With HSE06 hybrid DFT, we obtain for SrGe₂Br₅Cl in Cm, #8 (remark: doubtful: it includes the strain energy of another functional's geometry) a SrGe₂Br₆–SrGe₂Cl₆ mixing energy (C2/m endmembers as reference) of 4.617 meV/atom.

With r2SCAN meta-GGA, we obtain for SrGe₂Br₃Cl₃ in Cm, #8 (remark: doubtful: it includes the strain energy of another functional's geometry) a SrGe₂Br₆–SrGe₂Cl₆ mixing energy (C2/m endmembers as reference) of 1.449 meV/atom.

With SCAN+rVV10, we obtain for SrGe₂BrCl₅ in Cm, #8 (remark: doubtful: the cell and its end members may not have kept one structure) a SrGe₂Br₆–SrGe₂Cl₆ mixing energy (C2/m endmembers as reference) of -16.80 meV/atom.